single gas-phase pair of neutral Mn and Hf atoms, lowest electronic state found, head-on collision, by centre-of-mass energy | scalar-relativistic PBE0 (remark: not checked against measurements; lacks spin-orbit coupling, which matters here) | distance of closest approach (at 1 eV): 1.784 Å | distance of closest approach (at 3 eV): 1.637 Å | distance of closest approach (at 10 eV): 1.442 Å | distance of closest approach (at 30 eV): 1.254 Å | distance of closest approach (at 100 eV): 1.032 Å
an isolated pair of neutral P and Nb atoms, lowest electronic state found, head-on collision, by centre-of-mass energy | scalar-relativistic CCSD(T) (remark: not checked against measurements) | distance of closest approach (at 3000 eV): 0.355 Å
an isolated pair of neutral O and Se atoms, lowest electronic state found, head-on collision, by centre-of-mass energy | scalar-relativistic LDA (remark: not checked against measurements) | distance of closest approach (at 1 eV): 1.251 Å | distance of closest approach (at 3 eV): 1.219 Å | distance of closest approach (at 10 eV): 1.137 Å | distance of closest approach (at 30 eV): 1.009 Å | distance of closest approach (at 100 eV): 0.819 Å | distance of closest approach (at 300 eV): 0.611 Å
single gas-phase pair of neutral Mn and Sn atoms, lowest electronic state found, head-on collision, by centre-of-mass energy | scalar-relativistic ωB97M-V (remark: not checked against measurements) | distance of closest approach (at 1000 eV): 0.612 Å | distance of closest approach (at 3000 eV): 0.4349 Å
single gas-phase pair of neutral K and Sc atoms, lowest electronic state found, head-on collision, by centre-of-mass energy | scalar-relativistic Hartree-Fock (remark: not checked against measurements) | distance of closest approach (at 3 eV): 2.233 Å | distance of closest approach (at 10 eV): 1.719 Å | distance of closest approach (at 30 eV): 1.357 Å | distance of closest approach (at 100 eV): 0.985 Å | distance of closest approach (at 300 eV): 0.727 Å | distance of closest approach (at 1000 eV): 0.4782 Å
single gas-phase pair of neutral C and Cd atoms, lowest electronic state found, head-on collision, by centre-of-mass energy | scalar-relativistic r²SCAN (remark: not checked against measurements) | distance of closest approach (at 1000 eV): 0.4174 Å | distance of closest approach (at 3000 eV): 0.2676 Å
single gas-phase pair of neutral Rb and Pt atoms, lowest electronic state found, head-on collision, by centre-of-mass energy | scalar-relativistic CCSD(T) (remark: not checked against measurements) | distance of closest approach (at 300 eV): 0.950 Å | distance of closest approach (at 1000 eV): 0.707 Å | distance of closest approach (at 3000 eV): 0.518 Å
single gas-phase pair of neutral Ca and La atoms, lowest electronic state found, head-on collision, by centre-of-mass energy | scalar-relativistic CCSD(T) (remark: not checked against measurements; less sure, as one determinant describes the pair poorly) | distance of closest approach (at 1 eV): 2.612 Å | distance of closest approach (at 3 eV): 2.195 Å
single gas-phase pair of neutral Ti and V atoms, lowest electronic state found, head-on collision, by centre-of-mass energy | scalar-relativistic MP2 (remark: not checked against measurements; far from CCSD(T), as second order isn't enough) | distance of closest approach (at 1 eV): 1.355 Å | distance of closest approach (at 3 eV): 1.331 Å | distance of closest approach (at 10 eV): 1.244 Å | distance of closest approach (at 30 eV): 1.099 Å
an isolated pair of neutral Fe and Hg atoms, lowest electronic state found, head-on collision, by centre-of-mass energy | scalar-relativistic PBE0 (remark: not checked against measurements) | distance of closest approach (at 1 eV): 2.199 Å | distance of closest approach (at 3 eV): 1.971 Å | distance of closest approach (at 10 eV): 1.697 Å | distance of closest approach (at 30 eV): 1.430 Å | distance of closest approach (at 100 eV): 1.127 Å | distance of closest approach (at 300 eV): 0.880 Å
single gas-phase pair of neutral Zn and Ag atoms, lowest electronic state found, head-on collision, by centre-of-mass energy | scalar-relativistic LDA (remark: not checked against measurements) | distance of closest approach (at 1 eV): 1.904 Å | distance of closest approach (at 3 eV): 1.777 Å | distance of closest approach (at 10 eV): 1.574 Å | distance of closest approach (at 30 eV): 1.352 Å | distance of closest approach (at 100 eV): 1.096 Å | distance of closest approach (at 300 eV): 0.853 Å
single gas-phase pair of neutral Ar and Hg atoms, lowest electronic state found, head-on collision, by centre-of-mass energy | scalar-relativistic CCSD(T) (remark: not checked against measurements) | distance of closest approach (at 1 eV): 2.495 Å | distance of closest approach (at 3 eV): 2.141 Å | distance of closest approach (at 10 eV): 1.761 Å | distance of closest approach (at 30 eV): 1.442 Å | distance of closest approach (at 100 eV): 1.121 Å | distance of closest approach (at 300 eV): 0.864 Å
an isolated pair of neutral Si and Rb atoms, lowest electronic state found, head-on collision, by centre-of-mass energy | scalar-relativistic r²SCAN (remark: not checked against measurements) | distance of closest approach (at 1000 eV): 0.512 Å | distance of closest approach (at 3000 eV): 0.3348 Å
single gas-phase pair of neutral K and Ta atoms, lowest electronic state found, head-on collision, by centre-of-mass energy | scalar-relativistic LDA (remark: not checked against measurements; lacks spin-orbit coupling, which matters here) | distance of closest approach (at 1 eV): 2.087 Å | distance of closest approach (at 3 eV): 1.879 Å | distance of closest approach (at 10 eV): 1.620 Å | distance of closest approach (at 30 eV): 1.365 Å | distance of closest approach (at 100 eV): 1.077 Å
single gas-phase pair of neutral Li and Os atoms, lowest electronic state found, head-on collision, by centre-of-mass energy | scalar-relativistic MP2 (remark: not checked against measurements) | distance of closest approach (at 300 eV): 0.534 Å | distance of closest approach (at 1000 eV): 0.3513 Å | distance of closest approach (at 3000 eV): 0.2205 Å
single gas-phase pair of neutral Kr and Au atoms, lowest electronic state found, head-on collision, by centre-of-mass energy | scalar-relativistic Hartree-Fock (remark: not checked against measurements) | distance of closest approach (at 1 eV): 2.480 Å | distance of closest approach (at 3 eV): 2.103 Å | distance of closest approach (at 10 eV): 1.770 Å | distance of closest approach (at 30 eV): 1.493 Å | distance of closest approach (at 100 eV): 1.200 Å | distance of closest approach (at 300 eV): 0.955 Å